First-principles data

an O vacancy with added N near the interface of SiO2 on Si(001) (model 3), 0.4 Å into the amorphous SiO2 from interface 1 | HSE06 (remark: one site in one model; shallow levels aren't counted; the defect moves or rebonds away from this site; its rebonding leaves an atom further out short of a bond) | q(EF = E_VBM), Si: 1 e | stable charge state with the Fermi level at the conduction band minimum of Si: 0.00 e
silicon vacancy close to the Si(001)/HfO2 interface, 8.5 Å into the Si from interface 2, the lower (001) face of Si against HfO2, at a site bonded to 4 Si | HSE06 (remark: one site in one model; shallow levels aren't counted; a nearby site is lower; a lower state of another sort isn't counted) | q(EF = E_VBM), Si: 1 e | stable charge state with the Fermi level at the conduction band minimum of Si: -2 e
an O vacancy with added H near the interface of HfO2/SiO2 on Si(001) (model 2), 2.6 Å into the amorphous SiO2 from interface 1, the upper (001) face of Si against SiO2 | HISS (remark: one site in one model; shallow levels aren't counted) | q(EF = E_VBM), Si: 1 e | stable charge state with the Fermi level at the conduction band minimum of Si: -1 e
Si4O5N2/Si(001), Si dangling bond (backed by three Si, a centre of the Pb family) with B in place of the Si near the interface, 0.9 Å deep in Si, measured from interface 1 | HSE06 (remark: one site in one model; shallow levels aren't counted) | q(EF = E_VBM), Si: 0.00 e | stable charge state with the Fermi level at the conduction band minimum of Si: -1 e
silicon vacancy close to the Si(001)/Al2O3 interface, 8.6 Å into the Si from interface 2, the lower (001) face of Si against Al2O3, at a site bonded to 4 Si | HISS (remark: one site in one model; shallow levels aren't counted; a nearby site is lower; a lower state of another sort isn't counted; a broken-symmetry spin state) | q(EF = E_VBM), Si: 1 e | stable charge state with the Fermi level at the conduction band minimum of Si: -2 e